Computed values

Q: What does rVV10 give for Sn4S2TeSe (Pm)?
A: The computed band gap is 0.54 eV.

Q: What does HSE06 give for GeSi2 (P-3m1)?
A: The computed band gap is 1.16 eV.